DFT results

* monoclinic Sn2Ge3CSi4 in Cm: MS2 density of states within about 0.4 eV of the Fermi level 0.087 states/eV per atom